When RuNi2Cu (P-6m2) (+1% (11-20) biaxial strain, out-of-plane dimension fixed) is calculated with DFT (PBEsol) (remark: without LO-TO splitting), the highest zone-center phonon is 273 cm-1.
When Sn4Ge7Si (P3m1) (under biaxial strain of -2% in the (0001) plane) is calculated with DFT (PBEsol) (remark: without LO-TO splitting), the highest zone-center phonon is 358 cm-1.
When IrRhPt10 (C2/m) (+1.5% biaxial strain in the (001) plane) is calculated with r2SCAN meta-GGA (remark: without LO-TO splitting), the highest zone-center phonon is 197 cm-1.
We ran SevenNet-0 (machine-learned potential) on GaMoO4F (P4/nmm) (at 4 GPa) (remark: without LO-TO splitting) and found that its highest zone-center phonon is 960 cm-1.